1. W3V2CN4 (Amm2), substitutional P impurity at the N site (P_N) (site 3 of 4), 1 in 20: r2SCAN density of states within about 0.4 eV of the Fermi energy 0.373 states/eV per atom
2. InAl4N5 (Imm2), neutral N vacancy (next to 2 Al and 2 In), 50-atom cell: r2SCAN average outward displacement of the defect's nearest neighbors -0.038 angstrom, maximum host-atom displacement 0.203 angstrom
3. Au3Cu (R-3m), (10-10) surface, 8.2 Å film: HSEsol WF 5.1 eV
4. Mg3PtGa3Ge2 (P-62m), (10-10) surface, 11.7 Å film: r2SCAN specific surface energy 0.8 J/m2
5. CuAg2Mg4 (R-3m), neutral Ag vacancy (VAg), 28-atom cell: PBEsol density of states within about 0.4 eV of the Fermi energy 0.336 states/eV per atom
6. Cs2PdBi2 (Cmcm), (010) surface, 7.6 Å film: HSE06 average nearest-neighbour interatomic distance 3.119 angstrom, vertical distance between the film's topmost and bottommost nuclei 5.864 angstrom, shortest interatomic contact 2.772 angstrom
7. IrV3Zr2 (R-3m): r2SCAN+SOC ΔHf -0.5 eV/atom
8. VWO4(010) surface (Pmn21), 9.4 Å film: MVS density of states within about 0.2 eV of the Fermi energy 0.390 states/eV per atom, spin polarisation of the electronic states near the Fermi level 81.10 %, maximum local spin moment 1.748 μB
9. InMg6Ba2(100) surface (C2/m), 21.2 Å film: r2SCAN specific surface energy 0.5 J/m2
10. Fe8Si(101) surface (I4/mmm), 6.2 Å film: HSE06 (remark: doubtful: it includes the strain energy of another functional's geometry) specific surface energy 0.6 J/m2
11. ordered Mg0.25Zn0.75S0.5Te0.5 (P3m1), substitutional Cu impurity at the Mg site (CuMg) (next to 3 S and 1 Te), 1 in 6: r2SCAN lattice parameter along the a axis 4.086 angstrom, lattice parameter c 27.16 angstrom, average distance from the dopant site to its 4 nearest neighbors 2.434 angstrom, per-atom volume change ΔV/V0 -1.290 %
12. AgCuMg2K2Se4 (P-1): r2SCAN shear modulus (VRH average) 5.88 GPa, VRH-averaged elastic modulus E 15.96 GPa, isotropic Poisson ratio (VRH) 0.356, longitudinal wave speed cL in a polycrystal 2.637 km/s, vt (polycrystal) 1.245 km/s, elastic-constant Debye temperature TD 139.3 K
13. Cu4AuLa (F-43m), neutral antisite Cu on the Au sublattice (CuAu), 24-atom cell: PBEsol density of states within about 0.4 eV of the Fermi energy 0.459 states/eV per atom
14. NiMnLa2O6(010) surface (P21/c), 10.8 Å film: PBEsol total magnetic moment per atom 0.5 μB/atom
15. Ti2WC2Si (P3m1), neutral antisite Si on the W sublattice (SiW) (3-fold site), 48-atom cell: r2SCAN average outward displacement of the defect's nearest neighbors -0.177 angstrom, maximum host-atom displacement 0.506 angstrom
16. ZnCdSi2As4 (I-4): HSE06 ΔE_mix vs. I-42d ZnSiAs2 and I-42d CdSiAs2 9.952 meV per atom
17. aluminum nitride (R3m), substitutional C impurity at the N site (CN) (site 2 of 5), 1 in 35: LDA cell spin magnetic moment 1 μB, maximum local spin moment 0.512 μB
18. baddeleyite titanium dioxide, substitutional In impurity at the Ti site (InTi), 1 in 8: HSE06 (remark: doubtful) cell spin magnetic moment 0.251 μB, maximum local spin moment 0.094 μB
19. Nb2Te3 (C2/m), (100) surface, 18.6 Å film: optB88-vdW density of states within about 0.2 eV of the Fermi energy 0.572 states/eV per atom
20. VNbO5 (Pnma), substitutional P impurity at the O site (P_O) (site 4 of 4), 1 in 20: PBEsol cell spin magnetic moment 1 μB, maximum local spin moment 0.388 μB
21. CuNi(100) surface (Pnma), 7.0 Å film: PBEsol total magnetic moment per atom 0.2 μB/atom
22. C15 Cr2Nb: AM05 density of states within about 0.4 eV of the Fermi energy 1.139 states/eV per atom
23. Nb2YLaO8 (I-4): r2SCAN atomic volume 13 Å^3/atom
24. CsCrVCl6 (P312), (11-20) surface, 12.4 Å film: r2SCAN maximum local spin moment 3.231 μB